Computed values

## Ti6BSi2 [P-62m], +0.8% biaxial strain in the (0001) plane
DFT-PBEsol results
density of states within about 0.2 eV of the Fermi energy: 0.641 states/eV per atom
total energy per atom referenced to zero strain: 1.662 meV/atom
mean biaxial stress (tension positive): 2.390 GPa

## GeSiCSn [P3m1]
DFT-r2SCAN results
density of states within about 0.2 eV of the Fermi energy: 0.199 states/eV per atom